Calculated properties

With B2GP-PLYP-D3(BJ)//ωB97X-D3(BJ), we obtain for Cr(CO)5(NH3) → Cr(CO)4(NH3) + CO (gas phase) (remark: not checked against measurements) a BDE at 0 K of 1.65 eV.
Calculations on an O atom (bonded to 1 In and 3 Zn; 3.01 Å from the defect) at interstitial H (charge +1; as a hydroxyl; nearest metals Zn at 2.2 Å, Zn at 2.4 Å, Zn at 2.6 Å, Zn at 2.7 Å and In at 2.8 Å) in amorphous In-Zn-O with In:Zn = 1:5 with LAK on r2SCAN geometries (remark: such values missed their lab check; a learned potential made the glass) yield a NQCC C_Q for ¹⁷O of -1.45 MHz.
With r²SCAN, we obtain for W on the Hf site paired with Si on the Hf site (W_Hf–Si_Hf) in hafnium zirconate (HfZrO4) (Pc) (polar orthorhombic phase, Hf and Zr in alternate (001) planes, charge +2) a Bader effective charge of an individual O atom at a distance of 1.3 Å from the defect center of -1.23 e, a Bader effective charge of an individual O atom at a distance of 1.5 Å from the defect center of -1.13 e, a Bader effective charge of an individual O atom at a distance of 2.1 Å from the defect center of -1.48 e, a net Bader charge of one oxygen atom located 2.5 Å from the center of the defect, for the lower-valued of 2 kinds of site there of -1.51 e, a Bader charge of one O atom 2.5 Å from the defect center (higher value of the 2 types at that distance) of -1.25 e and a net Bader charge of one oxygen atom located 2.9 Å from the center of the defect, for the lower-valued of 2 kinds of site there of -1.50 e.
With r2SCAN+rVV10, we obtain for a B atom (bonded to 3 C, and to Si of the surface) of intact adsorbed BMe3 on clean C54 TiSi2(001) surface (coverage 0.64 per nm²) (remark: the thin slab distorts; the surface is metastable, as it has a lower form; a bond of the surface opens) a B-C bond length (min) of 1.62 Å, a maximum B–C bond length of 1.64 Å, a d(B–Si_surf) of 2.15 Å and a z coordinate relative to the highest non-hydrogen atom of the slab without adsorbate of 1.9 Å.
Calculations on adsorbed WCl5 on an isolated S-deficient MoS2 monolayer, one out of every 16 upper-face S atoms being absent (coverage 0.72 per nm², intact) with r2SCAN+rVV10 (remark: at best metastable, as a reacted form is lower in r2SCAN+rVV10) yield a Bader net charge on the adsorbed molecule or its fragments of -0.07 e, a VL shift upon adsorption of 0.27 eV and an absolute value of the Hirshfeld magnetic moment on the adsorbate of 0.98 μ_B.
Calculations on HNMe2 adsorbed on β-Si3N4(0001) with 6.0 Si-H and 6.0 NH per nm² (coverage 0.67 per nm², intact) with rev-vdW-DF2//r2SCAN+rVV10 (remark: not checked against measurements) yield an adsorption energy (negative if bound) of -0.47 eV.
Calculations on an In atom (bonded to 5 O; 3.91 Å from the defect) at an O vacancy (charge +2; the missing O was bonded to 4 In; nearest metals In at 2.1 Å, In at 2.2 Å, In at 2.5 Å, In at 2.7 Å and In at 3.0 Å) in amorphous In-Ga-Zn oxide (In:Ga:Zn = 10:1:1) with r²SCAN (remark: such values missed their lab check, which had only other elements; a learned potential made the glass; includes a lasting rearrangement of the glass) yield an indium-115 quadrupolar coupling C_Q of -193 MHz and a quadrupole asymmetry parameter η of 0.56.
With G0W0@ωB97X-D3(BJ)//ωB97X-D3(BJ), we obtain for gaseous SbCl2(SH) (name: dichloro(sulfanyl)antimony) a BE of occupied level 1 (levels counted from the highest, degeneracies grouped) of 10.3 eV.
With PBEsol, we obtain for the band of the C-C stretch of CH3 bonded to C (one mode per cell) at the reacting site before the step Et* → CH2=CH2* + H* (earlier: Et is adsorbed alone) on Mo(110) with no preadsorbed species (1.1 nm² cell) (remark: not checked against measurements) an IR intensity per cell with the field normal to the surface of 0.0 km/mol.
With transition-state theory with Eckart tunneling on CCSD(T)//ωB97X-D3(BJ), we obtain for the exchange reaction SnHCl(g) + SiH4(g) → SnH2(g) + SiH3Cl(g) (remark: not checked against measurements; its basis overbinds saddles with such heavy atoms, so the barrier is probably too low) a log₁₀ of the rate coefficient in cm³ molecule⁻¹ s⁻¹ at 100 °C in the high-pressure limit of -23.4, a log₁₀ of the rate coefficient in cm³ molecule⁻¹ s⁻¹ at 200 °C in the high-pressure limit of -21.2, a log₁₀ of the rate coefficient in cm³ molecule⁻¹ s⁻¹ at 300 °C in the high-pressure limit of -19.7 and a log₁₀ of the rate coefficient in cm³ molecule⁻¹ s⁻¹ at 400 °C in the high-pressure limit of -18.6.
Calculations on Mg on Ga's site in β-Ga2O3 (C2/m) (charge -1, at a 6-fold site of Ga, Cs symmetry) with RPBE at r2SCAN's lattice yield a mean separation of the defect's magnesium atom from 3 neighbouring oxygen atoms of 2.009 Å.
Calculations on the band of the bend of CH bonded to two C and Ir (mixed with the rock of CH2 bonded to two C; the 7th highest in wavenumber of 8 such; one mode per cell) at the reacting site after the step O-H* + Ir(EtCp)(cod) → O-Ir(cod)* + EtCpH (cod = 1,5-cyclooctadiene) on α-cristobalite SiO2(101) with 4.9 single silanols per nm² (1.6 nm² cell) with PBEsol (remark: such values missed their lab check in r2SCAN+rVV10; another conformer than in r2SCAN+rVV10; the product may have lower forms) yield an ω_harm of 888 1/cm.
Calculations on Nb on the Zr site (Nb_Zr) in zirconium(IV) oxide (ZrO2) (Pca21) (in the growth that favours it most, with chemical potentials relative to the elements of -0.82 eV for Nb and -3.63 eV for Zr) with r2SCAN with HSE06 band edges (remark: not checked against measurements) yield a charge-state -2 formation energy (EF at the VB maximum) of 10.20 eV, a charge-state -3 formation energy (EF at the VB maximum) of 15.17 eV and a charge-state -4 formation energy (EF at the VB maximum) of 20.26 eV.
With PBEsol, we obtain for B substituting for Si at the Σ3 (111)[1-10] symmetric tilt grain boundary in fluorite NiSi2 (one solute atom per 0.88 nm²) (remark: not checked against measurements) a solute-induced change in the work of separation per solute atom in the Rice-Wang model, solute staying where cleavage leaves it (negative = embrittling) of -0.04 eV.
Calculations on an O atom (bonded to 2 In and 1 Zn; 2.95 Å from the defect) at an O vacancy with one H 2.3 Å away (charge +1; as H on metal; the missing O was bonded to 1 In, 1 Ga and 2 Zn; the metals nearest to the vacant site are Ga at 2.0 Å, Zn at 2.2 Å, Zn at 2.4 Å, In at 3.0 Å and Ga at 3.1 Å) in amorphous-phase InGaZnO4 with r²SCAN (remark: not checked against measurements; a learned potential made the glass; without the cell's charged background, about 0.2 eV higher per unit of positive charge; with the core hole its sign may differ) yield an initial-state oxygen 1s core-electron binding energy minus its mean value in the film without defects of -0.86 eV and an O 1s binding energy shift without final-state effects, relative to the same atom in the absence of the defect of 0.20 eV.
Calculations on an O atom (bonded to 1 In and 2 Ga; 2.96 Å from the defect) at an O vacancy holding one H (charge +1; as H on metal; the missing O was bonded to 1 In and 2 Ga; nearest metals Ga at 1.7 Å, In at 2.7 Å, Ga at 2.9 Å, Ga at 3.0 Å and Zn at 3.1 Å) in amorphous In-Ga-Zn-O (In:Ga:Zn = 1:2:1) with r²SCAN (remark: such values missed their lab check; a learned potential made the glass) yield a NQCC C_Q for ¹⁷O of 5.75 MHz and a quadrupole asymmetry parameter η of 0.41.
With rev-vdW-DF2, we obtain for the reaction cyclo[C(CH3)(SiI3)CHCHCHCH]* → cyclo[C(CH3)(SiI2)CHCHCHCH]* + I* on Si-terminated HfSi(210) (axes b < c < a) (remark: the barrier may be too low, as DFT didn't follow the whole path; it probably has a faster way to split) a silicon-iodine distance in the activated complex (bond being broken) of 3.48 Å, a magnitude of the imaginary vibrational wavenumber at the saddle point, slab kept rigid of 5 1/cm, a net atomic Bader charges summed over the adsorbate in the transition state of -1.21 e and a ZPVE correction to the forward barrier height of 0.00 eV.
Calculations on one N2 molecule in vitreous Sc2O3 (at one cell's bottleneck, in a ring of 4 Sc and 4 O atoms, centred 1.6 Å from the nearest atom of the undisturbed glass, closest contact N to O 2.10 Å, at the transition state) with r2SCAN+rVV10 (remark: a learned potential made the glass; bonds of the glass change; for the intact gas, which may also react with the glass; a lower path may be missing) yield a q_Bader(molecule) of -0.30 e, a bond length r of the molecule of 1.137 Å, a largest atomic displacement u_max (glass atoms only) of 0.77 Å and an E_strain (glass) of 2.70 eV.
Calculations on the reaction W-O + HF → W-F + H-O of one molecule with one W-O bond in vitreous WO3 (at one 1.76 Å bond picked for a low product, with the attacked W bonded to 5 O, and the leaving O to 2 W at an angle of 126° to the bond) with rev-vdW-DF2 on r2SCAN+rVV10 geometries (remark: the same calculation in r2SCAN+rVV10 missed its lab check on reaction energies; a learned potential made the glass; its cells are open ones, with large voids; the search is unsure in glasses with a metal; the molecule falls apart with no barrier) yield an energy of reaction from the separated gas molecule and glass, negative when energetically favored of -1.26 eV.
With r2SCAN+rVV10 + SOC, we obtain for h-BN (monolayer, free-standing), defect: Mn_B (remark: such values missed their lab check) a (1+/0) level relative to the valence band maximum of 0.58 eV, a vacuum-aligned ε(+1/0) of -5.46 eV, a (0/1−) level relative to the valence band maximum of 3.18 eV and a vacuum-aligned ε(0/-1) of -2.86 eV.
Calculations on B on Ga's site next to interstitial F in wurtzite GaN (P63mc) (charge 0, spin 1/2, about Cs symmetry, nucleus: Ga with 4 N at 1.90 to 1.94 Å, 1.9 Å from the atom with the most spin, mean of 2 alike) with DD-PBE0 on HSE06 geometries (remark: the isotropic part lacks core polarization) yield a ⁶⁹Ga isotropic hyperfine coupling of -54.8 MHz and a b(⁶⁹Ga) (axial hf term, A∥ = a + 2b) of 0.91 MHz.
With harmonic transition-state theory on RPBE//rev-vdW-DF2, we obtain for Al(N(CH3)2)* decomposition to Al* and N(CH3)2* on aluminum-terminated NiAl(100) a log10 of the forward rate coefficient in s⁻¹ at 200 °C of 5.7, a log10 of the forward rate coefficient in s⁻¹ at 300 °C of 7.1, a log10 of the forward rate coefficient in s⁻¹ at 400 °C of 8.0 and a base-10 logarithm of the per-site reverse rate constant in s⁻¹ at 300 °C and unit coverages of 2.7.
With LAK on r2SCAN geometries, we obtain for a Ga atom (bonded to 4 O; 3.86 Å from the defect) at an O vacancy (charge +2; the missing O was bonded to 2 In, 1 Ga and 1 Zn; nearest metals Zn at 2.2 Å, Ga at 2.3 Å, In at 2.5 Å, In at 2.5 Å and Ga at 3.2 Å) in amorphous In-Ga-Zn-O (In:Ga:Zn = 4:1:1) (remark: such values missed their lab check; a learned potential made the glass; includes a lasting rearrangement of the glass) a ⁷¹Ga quadrupole coupling constant (C_Q) of 10.4 MHz.
Calculations on gaseous Ru(CO)2(tBu-dad) (name: dicarbonyl(1,4-di-tert-butyl-1,4-diazabutadiene)ruthenium) with ωB97M-V//ωB97X-D3(BJ) (remark: a ground state's spin is unsure) yield a N 2p contribution to the orbital from which the electron is removed in vertical ionisation of 48 %, a C 2p contribution to the orbital from which the electron is removed in vertical ionisation of 41 %, a weight of the vertical-ionisation hole orbital outside the span of the occupied free-atom shells of 5 % and an RMS radius of the orbital vacated by vertical ionization of 2.1 Å.